r2SCAN run on diffusion of Ti through the fcc Ir lattice (remark: this method missed its lab check) finished: excess energy of Ti on a substitutional site over the most favorable Ti configuration there = 0.00 eV, energy of the Ti–vacancy complex on Ir sites above the most stable Ti configuration there = 1.58 eV
r2SCAN run on Ti diffusion along the coincidence interface of Ir(111) with Si-terminated 3C-SiC(111), commensurate 4:3 interface supercell, rotated 30°, SiC strained 1.9%/1.9% (remark: this method missed its lab check; an idealized interface) finished: excess energy of Ti on a substitutional site over the most favorable Ti configuration there = 0.00 eV, energy of the Ti–vacancy complex on Ir sites above the most stable Ti configuration there = 1.06 eV
PBEsol run on titanium diffusion along the Σ=5 (001) twist boundary of face-centred cubic Al (remark: the same calculation in r2SCAN missed its lab check) finished: excess energy of Ti on a substitutional site over the most favorable Ti configuration there = 0.00 eV, energy of the Ti–vacancy complex on Al sites above the most stable Ti configuration there = 0.61 eV, energy of interstitial or interstitialcy Ti above the most favourable Ti configuration there = 1.00 eV